## SiO2/Si(110), Si atom (bonded to 3 O at 1.61 to 1.64 Å and 1 Si at 2.43 Å; 1.3 Å from the defect's centre; 0.6 Å into the amorphous SiO2 from the interface) at an O vacancy (charge 0; 0.2 Å into the amorphous SiO2 from the interface) in a stack
PBEsol ΔSCF on HSE06 geometries results
remark: atoms' shifts narrowly missed their lab check; one small model of the interface; the frozen core made Si's shifts 12% too large in test molecules
Si 2p BE shift vs. the same atom without the defect: -0.63 eV
Si 2p ΔBE, initial-state part (with defect minus without, same atom): 0.06 eV
final-state relaxation contribution to the Si 2p BE shift vs. the same atom with no defect: -0.69 eV